Calculated properties

compound; space group; system; functional; tensile surface stress averaged over directions [N/m]
IrIn₃(100) surface; Pnma; In termination above Ir; r²SCAN; 0.9
Al₂S₃ (aluminium sulphide); R3̄c; (011̄2) slab, S termination above Al; r²SCAN; 1.1